Task: estimate the LAK on r2SCAN geometries result for an O atom (bonded to 2 Ga and 1 Zn; 3.29 Å from the defect) at an O vacancy holding one H (charge -1; as H on metal; the missing O was bonded to 1 In, 1 Ga and 1 Zn; nearest metals Ga at 1.8 Å, Zn at 1.9 Å, In at 2.6 Å, Ga at 2.8 Å and Ga at 3.4 Å) in a-InGaZnO₄ (low density, 5.53 g/cc) (remark: such values missed their lab check; a learned potential made the glass; metals trap two of the electrons, and in HSE06 such forms are almost never as stable as charge +1).
Answer: C_Q (e²qQ/h) of ¹⁷O -4.44 MHz

Q: What does ωB97M-V/SMD//B3LYP-D4 give for the H2NCH2CH2NH2-assisted aqueous reaction Si(NHSiH₃)₂(OH)-NHSiH₃ + H2O (Si–N cleavage, silicon nitride cluster model) (3 further explicit waters, etchant at 1 mol/L, associative path) (remark: this method missed its lab check; ωB97M-V's Si-N barriers are far below those from measured etch rates)?
A: The ΔE‡_elec(gas) contribution to ΔG‡ (25 °C) is -17.4 kJ/mol, the ΔΔG‡_solv (continuum model, 25 °C) is 6.7 kJ/mol, the ZPE part of the Gibbs barrier (25 °C) is 11.0 kJ/mol, the thermal enthalpy term ΔH‡_therm of the Gibbs energy of activation at 25 °C is -5.4 kJ/mol and the −TΔS contribution to ΔG‡ at 25 °C is 68.5 kJ/mol.

Task: estimate the RPBE//r2SCAN+rVV10 result for the reaction N-H* + Ti(NMe2)4 → N-Ti(NMe2)3* + HNMe2 (first ligand exchange) on (0001) surface of β-Si₃N₄ covered by 6.0 NH₂ and 6.0 NH per nm² (1.50 nm² cell) (remark: not checked against measurements).
Answer: energy of adsorption before reaction, with negative values for bound states 0.59 eV, energy change on going from the separated reactants to the separated products 0.66 eV, E(separated products, best site found) − E(separated reactants) 0.72 eV and ΔE_rxn from the separated reactants to the adsorbed products, prior to desorption 2.21 eV

Task: estimate the r²SCAN result for interstitial O in amorphous In-Ga-Zn-O with an In:Ga:Zn atomic ratio of 2:1:3 (at a site where it rests at charge 0 as a peroxide ion, with O bonded to Zn at 1.90 Å, Zn at 2.05 Å, and O bonded to Zn at 2.08 Å, Zn at 2.12 Å, In at 2.14 Å, Fermi level at the conduction band minimum, against ½O2) (remark: a learned potential made the glass; not checked against measurements, and a related check on crystals missed; a single hole may be bound too weakly; one site in one model).
Answer: defect formation energy E^f[X^q] for q = -1 -0.06 eV

Task: estimate the PBEsol result for layered hexagonal (held flat) AlN with Be on 4.17% of the cation sites and Hf on 4.17% of the cation sites (stress-free, one quasi-random Al44Be2Hf2N48 cell) (remark: not checked against measurements).
Answer: relative energy (wurtzite phase = 0) 166.4 meV per formula unit

Task: estimate the ωB97M-V/SMD//B3LYP-D4 result for the second transition state in the aqueous cleavage of the Ga-As bond of Ga(OH)2(H2O)-AsH2 (a cluster model of GaAs) by H3PO4 (no further explicit waters, etchant at 1 mol/L, a path on which the metal first binds the new group; at this point: 3 H transfers).
Answer: Ga–As(leaving group) Wiberg bond index 0.81, intrinsic atomic orbital (IAO) charge on the Ga center 1.15 e and IAO atomic charge on the departing As atom 0.12 e

Task: estimate the LC-ωPBE-D3(BJ)/SMD//B3LYP-D4 result for the aqueous cleavage of the Si-O bond of Si(OH)F2-OSi(OH)3 (a cluster model of SiO2) by HF (3 further explicit waters, etchant at 1 mol/L, associative path) (remark: this method missed its lab check; the change with temperature is unreliable).
Answer: log10 of the per-bond transition state theory rate in s⁻¹ at 80 °C in 1 M etchant 6.0

Task: estimate the ωB97M-V//ωB97X-D3(BJ) result for the gas-phase DEA reaction CO(OH)₂ + e⁻ → C(OH)₂ + O⁻ (parent molecule: carbonic acid) (remark: not checked against measurements).
Answer: thermochemical reaction threshold ΔE(0 K) 5.20 eV

Task: estimate the r2SCAN+rVV10 result for rutile TiO2 with 1 Mg for Ti and 1 interstitial Mg in 8 formula units (lowest arrangement found, stress-free, space group P1) (remark: not checked against measurements).
Answer: Mg effective coordination number 5.4 and largest deviation of O from its ideal lattice site 0.34 Å

Task: estimate the ωB97M-V//r2SCAN+rVV10 result for the etch step (*NH)3SiF + HCl(g) → (*NH)2SiClF + *NH2 (HCl breaking the Si-N back bond; NH in place of three of the site's O neighbours) on OH-terminated α-cristobalite SiO₂(101) (4.9 single silanols/nm²) (1.63 nm² cell) (remark: r2SCAN+rVV10 missed its lab check on barriers; a higher saddle may lie on the way; the saddle covers only a later part of the step).
Answer: energy barrier from the adsorbed state 0.73 eV, energy of the TS referenced to the separated reactants 0.28 eV and overall activation energy, taken as the largest climb from any state to a later one 0.73 eV

Task: estimate the RPBE result for a regular Ga-O bond near the interface of amorphous Al2O3 on amorphous In3GaZn2O8 (0.4 Å into the amorphous Al2O3 from interface 1, total charge 0, reaction: Ga-O + NH3 → Ga-NH2 + H-O) (remark: one path at one site in one model; a doubtful saddle; no saddle lies above both ends; not checked against measurements).
Answer: forward barrier height 1.54 eV

Task: estimate the r2SCAN+rVV10//rev-vdW-DF2 result for an adlayer of (CH3)3CN on Mo(321) (1.67 nm² cell) (remark: not checked against measurements; a forced packing, past saturation).
Answer: adsorbate formation energy, averaged over all adsorbates at 4.8/nm², with respect to CH₄(g), NH₃(g) and H₂(g) 1.95 eV and adsorbate formation energy, averaged over all adsorbates at 5.4/nm², with respect to CH₄(g), NH₃(g) and H₂(g) 2.45 eV

Q: What does ωB97M-V/C-PCM//B3LYP-D4 give for the cleavage of the Ge–O bond by HF in water for the GeCl₂(OH)-OGeH₃ cluster model of GeO₂ (3 further explicit waters, etchant at 1 mol/L, associative path) (remark: this method missed its lab check; the vibrations don't confirm a saddle)?
A: The ΔG‡(25 °C, largest rise from reactants or any earlier minimum) is 36.0 kJ/mol and the log10 of the per-bond transition state theory rate in s⁻¹ at 25 °C in 1 M etchant is 6.5.

Q: What does r²SCAN give for polar orthorhombic (Pca21) Hf₀.₅Zr₀.₅O₂ with Be on 6.25% of the cation sites and compensating vacancies on 3.12% of the O sites (stress-free, one quasi-random Hf15Zr15Be2O62 cell, single domain, axis 1 the long one and 3 along the polarization as counted from fluorite) (remark: not checked against measurements)?
A: The C11 is 315 GPa, the C22 is 375 GPa, the C33 is 392 GPa, the C23 is 129 GPa, the C13 is 104 GPa and the C12 is 123 GPa.

Task: estimate the rev-vdW-DF2 result for Pt-doped W(110) (one substitutional dopant, site 2.2 Å below the surface) (remark: this method missed its lab check on pure metals).
Answer: substitution energy of Pt for W relative to bulk Pt and bulk W 0.80 eV and energy change on moving the impurity to this site from an equivalent site 4.4 Å below the surface -0.04 eV

Task: estimate the RPBE result for Mg substituting for Si at the Σ11 (113)[1-10] symmetric tilt grain boundary in fluorite CoSi2 (one solute atom per 0.94 nm²) (remark: not checked against measurements; the fracture surfaces are metastable).
Answer: Rice-Wang change in cleavage work per impurity atom (negative when embrittling), impurity at its minimum-energy site on either cleaved surface -1.09 eV

Task: estimate the CCSD(T)//ωB97X-D3(BJ) result for the gas-phase electron-impact dissociative ionization SnCl(OH) + e⁻ → Cl⁺ + Sn(OH) + 2e⁻ (remark: not checked against measurements).
Answer: thermochemical reaction threshold ΔE(0 K) 17.03 eV

Task: estimate the HSE06 result for F_O in amorphous In-Ga oxide (In:Ga = 1:2) (at an O site originally bonded to Ga at 1.84 Å, In at 2.11 Å, In at 2.19 Å) (remark: a learned potential made the glass; not checked against measurements; one site in one model).
Answer: (+/−) thermodynamic transition level below the conduction band edge -0.25 eV

Q: What does HSE06 give for the (Vac_{O} + Vac_{O}) complex in m-ZrO₂ (charge +1, spin 1/2, on the O site with 4 Zr at a mean 2.21 Å and the O site with 3 Zr at a mean 2.09 Å, about C1 symmetry, nucleus: Zr with 7 O at 2.06 to 2.27 Å, 3.41 Å from the atom with the most spin) (remark: hardly checked against measurements for such a metal; much of the isotropic part may be the PAW potential's error; the isotropic part is numerically unsure by about 3 MHz; the orbital term is left out, and may be large; the isotropic part lacks core polarization)?
A: The ⁹¹Zr hyperfine interaction tensor eigenvalue closest to zero is -6.33 MHz, the intermediate-magnitude principal value of the ⁹¹Zr hyperfine tensor is -6.88 MHz and the ⁹¹Zr principal hyperfine coupling constant of largest magnitude is -7.73 MHz.

Q: What does transition-state theory on optB88-vdW//r2SCAN+rVV10 give for the reaction C2H2N3* + H* → triazole at a full inhibitor layer of 1,2,4-triazole (bound by triazole + OH* → C2H2N3* + H2O; 2.7 per nm²) on amorphous Al₂O₃ with 7.2 OH/nm² (1.11 nm² cell) (remark: r2SCAN+rVV10 missed its lab check on layers' densities and losses; one patch of a glass that a learned potential made; the slab has a lower form; with estimated vibrations)?
A: The log10 of the net rate per site in s⁻¹ at 150 °C, ignoring competing reactions is -14.5, the log10 of the net rate per site in s⁻¹ at 250 °C, ignoring competing reactions is -8.4, the log10 of the net rate per site in s⁻¹ at 350 °C, ignoring competing reactions is -4.5 and the log10 of the net rate per site in s⁻¹ at 450 °C, ignoring competing reactions is -1.8.

Task: estimate the PBEsol with a finer k-mesh on r2SCAN+rVV10 geometries result for a short-circuited Nb(110)/ZrO₂(001)/Nb(110) capacitor with a polar Pca2_1 film (8 cation planes thick, bcc Nb strained to fit the film, abrupt single-domain model, polarization counted from cubic fluorite) (remark: the same calculation in r2SCAN+rVV10 missed its lab check; includes any change in the interface's bonding).
Answer: Φ_n(P away from electrode) − Φ_n(P toward electrode) 0.25 eV

Q: What does DD-RSH-CAM give for a Ce_{Mg} center in MgO (remark: not checked against measurements)?
A: The ZPL energy for hole capture by the +1 charge state is 4.35 eV, the Franck-Condon shift d_FC for capture of a hole by a center of charge +1 is 1.30 eV, the average phonon energy for hole capture in charge state +1 is 88 meV, the lower limit on the Huang–Rhys factor for hole capture by a center of charge +1 is 14.8, the classical nonradiative hole-trapping barrier (defect charge +1 before capture) is 1.80 eV and the PL peak position for radiative hole capture by the +1 charge state is 3.05 eV.

Task: estimate the RPBE//rev-vdW-DF2 result for cyclo-CH₂CH₂CHCHCH₂CHCHCH_ads at the Cu(111) surface (remark: the same calculation in rev-vdW-DF2 missed its lab check).
Answer: reaction energy of formation from gaseous CH₄ and gaseous H₂ 10.54 eV

Q: What does HSE06 on r2SCAN geometries give for the perfect dislocation of pure screw character in cubic GaP [F-43m, #216] (Burgers vector 1/2⟨110⟩, line along ⟨110⟩, core structure: glide set, reconstructed with a double period, dipole array with cores 19 Å apart) (remark: the same calculation in r2SCAN missed its lab check; the lowest core is split in two, so its energy depends on the cell)?
A: The core energy relative to the lowest-energy core structure in r2SCAN is 0.019 eV/Å.